DFT results

| Compound | Space group | Case | Functional | Result |
|---|---|---|---|---|
| half-Heusler NbCoSb | F-43m | (1 0 0) slab, terminated by NbSb over Co and, on the other side, terminated by Co over NbSb | r2SCAN | mean surface excess energy per unit area 1.59 J/m2; mean tensile surface stress τ (in-plane average) 0.1 N/m |
| tetragonal Ti₂Bi | I4/mmm | (0 0 1) slab, terminated by Bi over Ti | r2SCAN | isotropic surface stress f (tensile positive) 0.6 N/m |
| cubic Ca₆HfO₈ | Fm-3m | (2 1 0) slab, terminated by HfO₂ (out of Ca₂HfO₂) over O, from the bulk band edges | HSE06 | VBM depth below vacuum 6.1 eV |
| B1 TaC | - | dilute point defect Zr_Ta | r2SCAN | solution energy at the solubility limit 0.05 eV; volume difference relative to the pure host 3.2 Å³ per solute atom |